First-principles data

| Formula | Space group | Case | Method | Remark | Result |
|---|---|---|---|---|---|
| reaction Ru(C6H6)(chd)* → Ru(C6H6)* + chd* on Ru(10-15) precovered with 5.9 NH per nm² | - | 1.69 nm² cell, chd: 1,3-cyclohexadiene | rev-vdW-DF2 | this method missed its lab check on clean surfaces' barriers; the layer rearranges into a higher form than its reference, and a lower one may exist; the barrier may be far too high, as the path may not begin at the reactant's lowest pose; the search may have missed a lower arrangement of the layer; DFT didn't follow the whole path | activation barrier from the adsorbed reactant 0.98 eV |
| ZnO:Ti (P63mc, [Ti] = 2.6×10²¹ cm⁻³, 6.25% of Zn sites) | - | periodic array of neutral dopants, undoped r2SCAN lattice, site symmetry m, no SOC | LAK on r2SCAN geometries | not checked against measurements; another form is close in energy, and other methods may prefer it | share of the conduction band edge on Ti 2.0 %; spin splitting of the conduction band edge (minority minus majority) 0.023 eV |
| hydroxylated (101) face of α-cristobalite SiO₂ with 4.9 OH nm⁻² present as single silanols | - | band of the bend of OH bonded to Hf and Zr (one mode per cell) at the reacting site after the step Zr-O-H* + Hf(NMe2)4 → Zr-O-Hf(NMe2)3* + HNMe2 (earlier: ZrCl4 binds at O-H and loses Cl as HCl, then H2O replaces the grafted group's Cl with OH, releasing HCl (three times)), 1.6 nm² supercell | rev-vdW-DF2 | not checked against measurements; the product may have lower forms | infrared intensity (per cell, field normal to the surface) 50 km/mol |
| V_Al + H near the interface of a-Al₂O₃ on a-InGaZnO₄ | - | 1.8 Å into the a-Al₂O₃ from interface 1 | DFT-HSE06 | one site in one model | net spin moment (charge state -2) 0.00 μB; length of the H atom's shortest bond, to O (charge state -2) 0.985 Å; intrinsic atomic orbital (IAO) charge of the H atom (charge state -2) 0.41 e |
| a Si dangling bond (backed by two O and one Si) near the interface of SiO2 on Si(110) | - | 1.4 Å into the amorphous SiO2 from interface 1, total charge 0, reaction: Si-H + HCl → Si-Cl + H2 | HISS | one path at one site in one model; not checked against measurements | forward barrier 1.47 eV |
| ordered AlSb₀.₁₂₅As₀.₈₇₅ | F4̄3m | C_{Al}, ordered alloy, 16e, local environment 3As+1Sb, average bond 2.49 Å | DFT-r2SCAN | - | distance from the C atom to its nearest neighbour, As (charge +1) 2.10 Å; displacement of the C atom from the lattice site (charge +1) 0.04 Å; distance from the C atom to its nearest neighbour, As (charge 0) 2.13 Å; displacement of the C atom from the lattice site (charge 0) 0.04 Å; distance from the C atom to its nearest neighbour, As (charge -1) 2.19 Å; displacement of the C atom from the lattice site (charge -1) 0.02 Å |
| wurtzite zinc oxide | P63mc, No. 186 | Tc on the Zn site, charge +1, spin 2, about Cs symmetry | DD-PBE0 on HSE06 geometries | - | net spin on all the O atoms 0.66 electrons; net spin on all the Tc atoms 3.24 electrons; net spin on all the Zn atoms 0.10 electrons |
| (0001)-oriented β-Si₃N₄ with surface concentrations of 6.0 × 10¹⁴ NH₂/cm² and 6.0 × 10¹⁴ NH/cm² | - | intact adsorbed Si(nPr)(OMe)3, areal coverage of 0.67 per square nanometer | r2SCAN on r2SCAN+rVV10 geometries | - | shift of the vacuum level by the adsorbate (relative to the adsorbate-free surface) -0.30 eV |
| alpha-Al₂O₃ | R3̄c | Cu_{Al}, μ_tot(q = 0) = 2 μB, μ_tot(q = -1) = 1 μB | DFT-HSE06 | - | transition level above valence band (0/-1) 2.57 eV; transition level below conduction band (0/-1) 5.54 eV |
| non-crystalline In–Ga–Zn oxide with [In]:[Ga]:[Zn] = 1:1:2 | - | In atom (bonded to 4 O; to 5 O without the defect; 3.94 Å from the defect) at an O vacancy with one H 2.2 Å away (charge -1; as H on metal; the missing O was bonded to 2 Ga and 1 Zn; the metals nearest to the vacant site are Ga at 1.6 Å, Zn at 1.7 Å, Ga at 2.7 Å, Zn at 3.1 Å and Zn at 3.2 Å) | DFT-r2SCAN | such values missed their lab check, which had only other elements; a learned potential made the glass; metals trap two of the electrons, and in HSE06 such forms are almost never as stable as charge +1; includes a lasting rearrangement of the glass | quadrupole coupling C_Q of ¹¹⁵In -315 MHz; field-gradient asymmetry η 0.22 |
| amorphous InZnO_x (In/Zn = 1/2) | - | Zn atom (bonded to 4 O; 3.98 Å from the defect) at interstitial H (charge -1; as H on metal; nearest metals Zn at 1.6 Å, Zn at 1.7 Å, In at 2.8 Å, Zn at 2.8 Å and Zn at 3.3 Å) | LAK on r2SCAN geometries | such values missed their lab check; a learned potential made the glass; usually not the lowest form at this charge | quadrupole coupling C_Q of ⁶⁷Zn -10.3 MHz |
| non-crystalline In–Ga–Zn oxide with [In]:[Ga]:[Zn] = 3:1:2 | - | Zn atom (bonded to 4 O; 2.82 Å from the defect) at interstitial H (charge -1; as a hydroxyl; nearest metals Ga at 2.3 Å, Zn at 2.5 Å, In at 2.6 Å, In at 2.8 Å and Zn at 2.8 Å) | LAK on r2SCAN geometries | such values missed their lab check; a learned potential made the glass; it may ionize in a larger cell; metals trap two of the electrons, and in HSE06 such forms are almost never as stable as charge +1 | quadrupole coupling C_Q of ⁶⁷Zn 12.2 MHz |
| interfacial Sn in the Ir(111)/N-TiN(111) coincidence interface (N-terminated TiN) | - | A = 1.02 nm² per solute, coincidence lattice of 16:13 surface meshes, azimuthal rotation 13.9°, TiN strained by 0.8% and 0.8% | RPBE | not checked against measurements; an idealized interface, with no sites tried inside the TiN | segregation energy from a substitutional site in bulk Ir (negative if bound) (most stable site) -1.43 eV |
| Si | - | S_{Si}-Se_{Si} complex, charge +1, spin 1/2, about C3v symmetry, nucleus: Se with 3 Si at 2.41 Å, part of the defect, 4.19 Å from the atom with the most spin | PBEsol on HSE06 geometries | probably depends on the cell's size; sensitive to the k-mesh | net spin on the atom (in its Voronoi cell) 0.020 electrons |
| Ge–O bond cleavage in Ge(SiH₃)₃-OH (a cluster model of SiGe) by HF together with H₃O⁺ in aqueous solution | - | 3 extra waters included explicitly, relative to the preassociated etchant at 1 M, direct path without adduct, other than the lowest found | ωB97M-V/C-PCM//B3LYP-D4 | this method missed its lab check; rough, as a constrained structure stands in for a saddle | Gibbs energy barrier at 25 °C (largest rise from the reactants or any minimum reached first) 31.0 kJ/mol |
| amorphous GaZnO_x (Ga/Zn = 2/1) | - | O atom (bonded to 3 Ga; 3.07 Å from the defect) at an O vacancy (charge +2; the missing O was bonded to 2 Ga and 1 Zn; nearest metals Zn at 2.2 Å, Ga at 2.7 Å, Ga at 3.3 Å, Ga at 3.5 Å and Zn at 3.5 Å) | HSE06 on r2SCAN geometries | such values missed their lab check; a learned potential made the glass | quadrupole coupling C_Q of ¹⁷O 5.16 MHz |